Compound & Case & Method & Zero-point energy term ΔZPE in the reaction barrier from the adsorbed state [eV] & Transition-state ZPVE relative to that of the separated reactants [eV] & Zero-point energy correction to the adsorption energy prior to reaction [eV] & ZPE(product) − ZPE(separated reactants) [eV] \\
\hline
dimerized Si(100)-(2×1) with one terminal Si-F bond per dimer atom & etch step (*O)(*Si)(*SiF)SiF + HF(g) → (*Si)(*SiF)SiF2···*OH (HF adding across the Si-O back bond; O inserted in one of its back bonds), 1.18 nm² surface cell & r2SCAN+rVV10 & -0.06 & 0.00 & 0.06 & 0.10 \\